Within DFT (r2SCAN), hexagonal TiRhAl in P6$_3$/mmc, #194 is found to have an unscreened plasma energy of the conduction electrons of 3.70 eV, a minimum Drude plasma frequency over polarization directions of 3.14 eV, a lowest plasmon excitation energy of 17.51 eV, a plasmonic FOM (−Re ε/Im ε) at 633 nm of 0.28, a solar absorptance of an opaque sample of 37 % and a luminous transmittance T$_{lum}$ for a 10 nm thin film of 22 %.
Within DFT (r2SCAN), tetragonal PdCu$_4$Zn$_4$ in I4/mmm, #139 is found to have an unscreened plasma energy of the conduction electrons of 8.51 eV, a minimum Drude plasma frequency over polarization directions of 8.32 eV, a lowest plasmon excitation energy of 11.47 eV, a plasmonic FOM (−Re ε/Im ε) at 633 nm of 3.0, a solar absorptance of an opaque sample of 19 % and a luminous transmittance T$_{lum}$ for a 10 nm thin film of 52 %.
Within DFT (r2SCAN), TiMoIr6 in P-6m2 is found to have an unscreened plasma energy of the conduction electrons of 4.88 eV, a minimum Drude plasma frequency over polarization directions of 4.63 eV, a solar absorptance of an opaque sample of 38 %, a luminous transmittance T$_{lum}$ for a 10 nm thin film of 8 %, a width of the photon-energy range with hyperbolic dispersion of 0.00 eV and an average interband dielectric loss factor ε″ over the 800–2500 nm band of 38.
Within DFT (r2SCAN), tetragonal La$_2$Pt$_4$Ga$_3$Sb in P-4m2, #115 is found to have an unscreened plasma energy of the conduction electrons of 4.18 eV, a minimum Drude plasma frequency over polarization directions of 1.91 eV, a lowest plasmon excitation energy of 12.90 eV, a plasmonic FOM (−Re ε/Im ε) at 633 nm of 0.34, a solar absorptance of an opaque sample of 40 % and a luminous transmittance T$_{lum}$ for a 10 nm thin film of 32 %.
monoclinic Ba$_6$O$_3$NF$_2$ in C2/m, #12 was studied in DFT (r2SCAN), where its unscreened plasma energy of the conduction electrons equals 2.74 eV, its minimum Drude plasma frequency over polarization directions equals 2.66 eV, its lowest plasmon excitation energy equals 1.39 eV, its extent of the optically clear region above the plasmon energy equals 0.74 eV, its solar absorptance of an opaque sample equals 71 % and its luminous transmittance T$_{lum}$ for a 10 nm thin film equals 88 %.
tetragonal Pd$_3$CuAu$_{12}$ in P4/mmm, #123 was studied in DFT (r2SCAN), where its unscreened plasma energy of the conduction electrons equals 7.12 eV, its lowest plasmon excitation energy equals 23.66 eV, its plasmonic FOM (−Re ε/Im ε) at 633 nm equals 0.63, its solar absorptance of an opaque sample equals 31 %, its luminous transmittance T$_{lum}$ for a 10 nm thin film equals 34 % and its width of the photon-energy range with hyperbolic dispersion equals 0.00 eV.
Within DFT (r2SCAN), monoclinic Sc$_5$AsSe$_5$ in C2/m, #12 is found to have an unscreened plasma energy of the conduction electrons of 3.46 eV, a minimum Drude plasma frequency over polarization directions of 2.96 eV, a lowest plasmon excitation energy of 1.31 eV, an extent of the optically clear region above the plasmon energy of 0.00 eV, a solar absorptance of an opaque sample of 65 % and a luminous transmittance T$_{lum}$ for a 10 nm thin film of 67 %.
Within r2SCAN+rVV10, monoclinic IrS$_4$ in P2$_1$/c, #14 is found to have an unscreened plasma energy of the conduction electrons of 2.61 eV, a minimum Drude plasma frequency over polarization directions of 1.35 eV, a solar absorptance of an opaque sample of 66 %, a luminous transmittance T$_{lum}$ for a 10 nm thin film of 49 % and an average interband dielectric loss factor ε″ over the 800–2500 nm band of 10.
Within DFT (r2SCAN), cubic AlCr$_2$S$_4$ in Fd-3m, #227 is found to have an unscreened plasma energy of the conduction electrons of 2.58 eV, a lowest plasmon excitation energy of 1.28 eV, an extent of the optically clear region above the plasmon energy of 0.50 eV, a solar absorptance of an opaque sample of 67 %, a luminous transmittance T$_{lum}$ for a 10 nm thin film of 68 % and an average interband dielectric loss factor ε″ over the 800–2500 nm band of 5.3.
Within DFT (r2SCAN), tetragonal YAg$_2$Sn$_2$ in P4/nmm, #129 is found to have an unscreened plasma energy of the conduction electrons of 4.12 eV, a minimum Drude plasma frequency over polarization directions of 1.66 eV, a lowest plasmon excitation energy of 12.32 eV, a plasmonic FOM (−Re ε/Im ε) at 633 nm of 0.10, a solar absorptance of an opaque sample of 40 % and a luminous transmittance T$_{lum}$ for a 10 nm thin film of 20 %.
V2Mn2Ga in I4mm was studied in DFT (r2SCAN), where its unscreened plasma energy of the conduction electrons equals 3.13 eV, its minimum Drude plasma frequency over polarization directions equals 0.77 eV, its lowest plasmon excitation energy equals 15.72 eV, its solar absorptance of an opaque sample equals 48 %, its luminous transmittance T$_{lum}$ for a 10 nm thin film equals 18 % and its width of the photon-energy range with hyperbolic dispersion equals 0.23 eV.
Within DFT (r2SCAN), orthorhombic Ca$_2$Pd$_3$P$_3$ in Immm, #71 is found to have an unscreened plasma energy of the conduction electrons of 3.12 eV, a minimum Drude plasma frequency over polarization directions of 1.98 eV, a lowest plasmon excitation energy of 15.91 eV, a solar absorptance of an opaque sample of 53 %, a luminous transmittance T$_{lum}$ for a 10 nm thin film of 42 % and a width of the photon-energy range with hyperbolic dispersion of 0.00 eV.